{"formula": "CuS2Cl6", "sg": "P-1", "xc": "r2SCAN+rVV10", "atomic volume [Å³ per atom]": 24}
{"formula": "Ga₂Sc", "sg": "I4₁/amd", "xc": "r2SCAN", "ε″ (interband, 0.5 eV)": 98, "ε″ (interband, 0.75 eV)": 62, "ε″ (interband, 1 eV)": 47, "ε″ (interband, 1.25 eV)": 35, "ε″ (interband, 1.5 eV)": 26, "ε″ (interband, 2 eV)": 29}
{"formula": "Tl2Mn2SnS6", "sg": "C2/m", "case": "119Sn Mössbauer spectrum", "xc": "r2SCAN", "tin isomer shift referenced to SnO₂ or CaSnO₃ [mm/s]": 1.18, "quadrupole splitting ΔEQ of Sn [mm/s]": 0.31, "tin electric field gradient (Vzz) [×10²¹ V/m²]": -3.68, "(Vxx − Vyy)/Vzz at the Sn site": 0.33}
{"formula": "Ta₄Ag₂O₁₁", "sg": "R3̄c", "xc": "r2SCAN", "silver 4d occupation number per atom": 9.9, "barycentre of the filled part of the Ag 4d band referenced to the valence band edge Ev [eV]": -1.10, "tantalum 5d occupation number per atom": 2.3, "barycentre of the filled part of the Ta 5d band referenced to the valence band edge Ev [eV]": -4.48, "oxygen 2p occupation number per atom": 4.9, "barycentre of the filled part of the O 2p band referenced to the valence band edge Ev [eV]": -3.10}
{"formula": "Zr₂HfSe₆", "sg": "P3̄m1", "xc": "r2SCAN+rVV10", "energy above the hull (EAH) [meV atom⁻¹]": 1, "cohesive energy [eV atom⁻¹]": 5.43, "mass density [g/cm^3]": 6.04, "E_form (SOC) [eV atom⁻¹]": -1.560}
{"formula": "Al₇Cu₅Y", "sg": "Imm2", "xc": "r2SCAN", "ρλ product along the least favorable axis [×10⁻¹⁶ Ω m²]": 23.5}
{"formula": "SnGa₂Ag₈", "sg": "Imm2", "xc": "r2SCAN", "gallium electric field gradient (Vzz) [×10²¹ V/m²]": 4.82, "(Vxx − Vyy)/Vzz at the Ga site": 0.41, "abs(CQ) for Ga [MHz]": 19.9, "highest ν_NQR(Ga) [MHz]": 10.2, "tin electric field gradient (Vzz) [×10²¹ V/m²]": 2.82, "(Vxx − Vyy)/Vzz at the Sn site": 0.58}
{"formula": "Sn₂IrRhTa₂", "sg": "Pm", "xc": "r2SCAN", "atomic volume [Å³ per atom]": 20}
{"formula": "BTe", "sg": "R-3m", "xc": "r2SCAN+rVV10", "conduction-band density-of-states effective mass [m_0]": 0.83, "electron effective density of states (Nc) at 300 K [cm⁻³]": 1.9e+19, "energy offset of the second conduction band from the first [eV]": 0.22, "valence-band hole effective mass [m_0]": 0.54, "density of states effective mass of holes [m_0]": 0.76, "Nv at 300 K [cm⁻³]": 1.7e+19}
{"formula": "Zn₆PtRh₅", "sg": "Cmmm", "xc": "r2SCAN", "plasma energy ħω_p [eV]": 6.29, "Fermi velocity vF (rms) [×10⁵ m/s]": 7.15, "bulk resistivity × electron mean free path [×10⁻¹⁶ Ω m²]": 9.26, "lowest Drude plasma frequency [eV]": 6.07, "largest principal plasma frequency [eV]": 6.62, "ρλ product along the best axis [×10⁻¹⁶ Ω m²]": 8.50}
{"formula": "MgAu14Ga", "sg": "P4/mmm", "xc": "r2SCAN", "atomic volume [Å³ per atom]": 17}
{"formula": "CoCsF₃", "sg": "C2/m", "xc": "r2SCAN+U shifted to the HSE06 gap", "threshold energy for direct absorption of 1 per micrometer [eV]": 4.89, "calculated absorption threshold measured from the band-gap energy [eV]": 0.07, "threshold energy for direct absorption of 10 per micrometer [eV]": 4.94, "α at 589 nm (direct transitions only) [per μm]": 0.00, "ideal solar cell efficiency η (thickness L = 0.5 μm, direct absorption) [%]": 0.0}
{"formula": "Mg₃NaK₄F₁₂", "sg": "Im3̄m", "xc": "r2SCAN", "real part ε1 of the complex permittivity for 633 nm light": 1.6, "imaginary part of the dielectric function at 633 nm": 0.04}
{"formula": "Cs3InI4", "sg": "Cmmm", "xc": "r2SCAN+rVV10", "energy above the hull (EAH) [meV atom⁻¹]": 66, "cohesive energy [eV atom⁻¹]": 2.77, "mass density [g/cm^3]": 4.04, "E_form (SOC) [eV atom⁻¹]": -1.403}
{"formula": "NaBrCl₃", "sg": "P1", "xc": "r2SCAN+rVV10", "first-neighbor distance r(Cl–Cl) [Å]": 2.08, "nearest-neighbour bond length d(Br–Cl) [Å]": 2.22, "nearest-neighbour bond length d(Na–Cl) [Å]": 2.72}
{"formula": "Y2Sc5", "sg": "C2/m", "xc": "r2SCAN", "plasma energy ħω_p [eV]": 1.74, "Fermi velocity vF (rms) [×10⁵ m/s]": 1.73, "bulk resistivity × electron mean free path [×10⁻¹⁶ Ω m²]": 30.7, "lowest Drude plasma frequency [eV]": 1.37, "largest principal plasma frequency [eV]": 2.18, "ρλ product along the best axis [×10⁻¹⁶ Ω m²]": 20.4}
{"formula": "NiCo₄Cr", "sg": "P4/mmm", "xc": "r2SCAN", "net magnetization [T]": 1.35, "spin polarisation at the Fermi level [%]": -30}
{"formula": "Nb₃InS₆", "sg": "P6₃/mcm", "xc": "r2SCAN", "partial DOS of In 5s states at EF per eV and In atom": 0.55, "partial DOS of In 5p states at EF per eV and In atom": 0.026, "partial DOS of Nb 4d states at EF per eV and Nb atom": 0.77, "partial DOS of S 3p states at EF per eV and S atom": 0.077}
{"formula": "MnCdKCl₅", "sg": "C2/c", "xc": "r2SCAN+U+rVV10", "energy above the hull (EAH) [meV atom⁻¹]": 51, "mass density [g/cm^3]": 2.92}
{"formula": "La₂BaGeN₄", "sg": "Cmcm", "xc": "r2SCAN", "germanium 4s occupation number per atom": 1.0, "barycentre of the filled part of the Ge 4s band referenced to the valence band edge Ev [eV]": -9.88, "germanium 4p occupation number per atom": 1.3, "barycentre of the filled part of the Ge 4p band referenced to the valence band edge Ev [eV]": -3.58, "nitrogen 2p occupation number per atom": 4.1, "barycentre of the filled part of the N 2p band referenced to the valence band edge Ev [eV]": -1.71}
{"formula": "AgCrTiS4", "sg": "P2", "xc": "r2SCAN shifted to the HSE06 gap", "RI at 589 nm (almost normal to the bc plane)": 3.49, "refractive index (589 nm, 10° from c)": 3.89, "nb(589 nm)": 4.37}
{"formula": "MgPt2Zn", "sg": "P4/mmm", "xc": "r2SCAN", "magnesium electric field gradient (Vzz) [×10²¹ V/m²]": -0.68, "(Vxx − Vyy)/Vzz at the Mg site": 0.00, "abs(CQ) for Mg [MHz]": 3.27, "highest ν_NQR(Mg) [MHz]": 0.981, "zinc electric field gradient (Vzz) [×10²¹ V/m²]": -2.29, "(Vxx − Vyy)/Vzz at the Zn site": 0.00}
{"formula": "Sc8PTe3S3", "sg": "R-3m", "xc": "r2SCAN", "N(EF) [per eV per atom]": 0.37}
{"formula": "Pd₇V₃", "sg": "C2/m", "xc": "r2SCAN", "elastic tensor component C44 [GPa]": 107, "elastic tensor component C55 [GPa]": 60.7, "elastic tensor component C66 [GPa]": 104, "elastic tensor component C15 [GPa]": 21.7, "elastic tensor component C25 [GPa]": 0.6, "elastic tensor component C35 [GPa]": -15.5}
{"formula": "CeKO₂", "sg": "R3̄m", "xc": "r2SCAN+U", "energy offset ΔE to the next same-spin valence band [eV]": 0.00}
{"formula": "Zr4CoGa3", "sg": "Pmm2", "xc": "r2SCAN", "shear modulus [GPa]": 61.5, "Young modulus [GPa]": 158, "Poisson's ratio (μ)": 0.28, "mass density [g/cm^3]": 7.06, "inverse volume compressibility [GPa]": 121, "universal anisotropy factor AU": 2.1}
{"formula": "Na₃PSe₃S", "sg": "R3c", "xc": "r2SCAN", "phosphorus 3p occupation number per atom": 2.9, "selenium 4p occupation number per atom": 4.8, "barycentre of the filled part of the Se 4p band referenced to the valence band edge Ev [eV]": -2.02, "sulfur 3p occupation number per atom": 4.8, "barycentre of the filled part of the S 3p band referenced to the valence band edge Ev [eV]": -2.47}
{"formula": "NbFe₂Ge", "sg": "Fm3̄m", "xc": "r2SCAN", "partial DOS of Fe 3d states at EF per eV and Fe atom": 0.40, "partial DOS of Nb 4d states at EF per eV and Nb atom": 0.16, "partial DOS of Ge 4s states at EF per eV and Ge atom": 0.009, "partial DOS of Ge 4p states at EF per eV and Ge atom": 0.11}
{"formula": "Sr2EuTaO6", "sg": "R-3", "xc": "r2SCAN", "net magnetization [T]": 0.48}
{"formula": "BiNi₂S", "sg": "I4̄2d", "xc": "r2SCAN", "sulfur 3p occupation number per atom": 4.6, "centroid of the occupied S 3p PDOS (EF = 0) [eV]": -5.71}
{"formula": "CdKRb₂H₅", "sg": "I4/mcm", "xc": "r2SCAN + spin-orbit coupling", "spin-orbit-induced spin splitting in the valence band [meV]": 0.00, "valence-band spin-splitting coefficient α [eV Å]": 0.00, "conduction-band spin splitting [meV]": 0.00, "k-linear conduction-band spin-splitting coefficient [eV Å]": 0.00}
{"formula": "Nb2WMn", "sg": "Fm-3m", "xc": "r2SCAN", "ε″ (interband, 0.5 eV)": 83, "ε″ (interband, 0.75 eV)": 66, "ε″ (interband, 1 eV)": 56, "ε″ (interband, 1.25 eV)": 59, "ε″ (interband, 1.5 eV)": 47, "ε″ (interband, 2 eV)": 32}